Simulation summary

r2SCAN ΔSCF on r2SCAN+rVV10 geometries predicts that an O atom (in C5CrO5; bonded to C; O-C 1.15 Å) of the adsorbed product of the step Cr(CO)6 → Cr(CO)5* + CO on hydroxylated monoclinic HfO2 (-111) facet with 2.3 terminal OH and 2.3 μ-OH groups per nm² (0.76 nm⁻² coverage) (remark: not checked against measurements; the product may have lower forms; less sure, as electrons probably drifted into a level that the hole pulls down) has an O 1s core-electron binding energy shift (ΔCEBE) relative to O bound to C in an isolated Cr(CO)6 molecule of -1.81 eV and an O 1s core-level shift minus its initial-state part, relative to O bonded to C in gas-phase Cr(CO)6 of -0.94 eV.
r2SCAN ΔSCF on r2SCAN+rVV10 geometries predicts that an O atom (in C2H3O2; bonded to C, and to La of the surface; accepting an H bond from O) of the adsorbed product of the step OH* + AcOH → OAc* + H2O on hydroxylated hexagonal La2O3(0001) (10.0 OH/nm²) (0.83 nm⁻² coverage) (remark: its lab check passed, but had no case like this; one of several forms of this termination; the surface is metastable, as it has a lower form; the substrate's O line converged slowly; the product may have lower forms; a little less sure, as it converged slowly) has an O 1s CLS relative to the substrate component of 3.62 eV and an O 1s core-level shift from the substrate line (final-state part only) of 1.51 eV.
PBEsol ΔSCF on r2SCAN geometries predicts that P_Si in hafnon (HfSiO4) (charge -1, atom: O with 1 P at 1.57 Å and 2 Hf at 2.20 to 2.24 Å, 1.6 Å from the defect) (remark: such values missed their lab check) has a ΔBE(O 1s) vs. defect-free bulk of 0.21 eV.